Computed values

CdHg3MgTe5 (space group R3m), at 1.5 GPa; HSE06 hybrid DFT; theoretical band gap 0.63 eV
Nb3Cr (space group C2/m); HSE06 hybrid DFT; theoretical band gap 0.00 eV
MgHg3S2TeSe (space group #6); HSEsol; theoretical band gap 0.33 eV
CuSiS2Se (space group #12), +3.6% biaxial strain in the (001) plane; PBEsol+DMFT; theoretical band gap 0.00 eV
C10H10Cl2CdN6O2 (space group #2); rVV10; theoretical band gap 2.42 eV
HfWS4 (space group #12); r2SCAN+D3(BJ); theoretical band gap 0.00 eV
RuInO4 (space group P21/c); PBEsol+DMFT; theoretical band gap 0.47 eV
Y4Ta2O11 (space group #2); r2SCAN meta-GGA; theoretical band gap 4.32 eV
C20H16Br4InS8Se8 (space group P-1), at 2 GPa; r2SCAN+D3(BJ); theoretical band gap 0.00 eV
Ta3SBr7 (space group #8), -1.5% uniaxial strain along [010]; OFR2; theoretical band gap 0.85 eV
SbIn3S4Te2 (space group #8), -1.6% uniaxial strain along [001]; HSE06 hybrid DFT; theoretical band gap 2.28 eV
C13H17Br2N5O2Pt (space group P-1); HSE06+D3(BJ) (remark: doubtful: the cell isn't fully relaxed); theoretical band gap 2.96 eV
Mo2Ge3 (space group #12); r2SCAN meta-GGA; theoretical band gap 0.00 eV
MgZnMo2N4 (space group #164); MN12-SX; theoretical band gap 1.49 eV
MnS6F2 (space group #12), spins alternating (001) planes; DD-r2SCANH; theoretical band gap 3.01 eV
V2MoO8 (space group #12), at 4 GPa; HSE06 hybrid DFT; theoretical band gap 0.90 eV